{"compound": "tetragonal bismuth oxyselenide", "space_group": "I4/mmm, no. 139", "system": "+2.25% biaxial strain in the (001) plane", "method": "PBEsol", "strain normal to the (001) plane [%]": -1.671}
{"compound": "Ni3Sn-type MoRh3", "method": "PBEsol", "density [g/cm³]": 12.18, "mean distance to the nearest neighbour [Å]": 2.668, "lattice constant a [Å]": 5.431, "lattice constant c [Å]": 4.318, "mean distance from the Rh site to its 12 nearest neighbours [Å]": 2.692, "experiment": "a = 5.456, c = 4.35 Å (ε, MgCd3 type)"}